Simulation summary

Compound  Space group  Functional  Density [g/cm³]  Cohesive energy [eV/atom]  States at Fermi level [per eV per atom]
LaAg  No. 63  DFT (r2SCAN)  7.13  3.66  0.852